When Be on C's site in 3C-SiC (space group F-43m) (charge +4, Be relaxed off the site, like an interstitial beside a vacancy, no free-carrier scattering, 1e20 defects/cm³) is calculated with PBEsol (partly with r2SCAN force constants) + T-matrix and Boltzmann transport (remark: the same calculation in r2SCAN missed its lab check on dopants that give free carriers; may not be converged in the phonon mesh; from a small supercell, whose images affect the defect strongly), the phonon thermal conductivity at 300 K with the defect's mass mismatch but unchanged force constants is 480 W m-1 K-1.
We ran HSE06 (partly with r2SCAN force constants) + T-matrix and Boltzmann transport on Cr incorporated on the Al sublattice in wurtzite AlN (space group P63mc, no. 186) (q = +1, S = 2/2, without phonon–carrier scattering, n_def = 1×10²⁰ cm⁻³) (remark: the same calculation in r2SCAN missed its lab check on dopants that give free carriers; the defect's scattering is probably a little low; leaves out scattering by the defect's spin or reorientation) and found that its κL (⊥ c, 300 K) is 218 W m-1 K-1 and its κL ∥ c at 300 K is 203 W m-1 K-1.
When Ge on Al's site in alpha-Al2O3 (space group R-3c) (charge -1, no free-carrier scattering, averaged over directions) is calculated with PBEsol (partly with r2SCAN force constants) + T-matrix and Boltzmann transport (remark: the same calculation in r2SCAN missed its lab check on dopants that give free carriers; the defect's scattering is probably a little low), the κ_lat(300 K) at a defect concentration of 1×10¹⁷ cm⁻³ is 36.4 W m-1 K-1, the κL at 300 K with 1 × 10¹⁸ defects/cm³ is 36.2 W m-1 K-1, the kL (300 K, defect conc. 1e19 cm⁻³) is 34.6 W m-1 K-1, the phonon thermal conductivity at 300 K and a defect density of 1 × 10²⁰ cm⁻³ is 26.7 W m-1 K-1 and the phonon heat conductivity for 1 × 10²¹ defects per cubic centimeter at 300 K is 13.5 W m-1 K-1.
We ran PBEsol (partly with r2SCAN force constants) + T-matrix and Boltzmann transport on I on C's site in C (space group Fd-3m) (charge +1, no free-carrier scattering, 1e20 defects/cm³) (remark: the same calculation in r2SCAN missed its lab check on dopants that give free carriers; from a small supercell, whose images affect the defect strongly; the force constants are rough) and found that its phonon thermal conductivity at 300 K with the defect's mass mismatch but unchanged force constants is 521 W m-1 K-1 and its LTC at 300 K with the defect modelled solely by changes in interatomic force constants is 510 W m-1 K-1.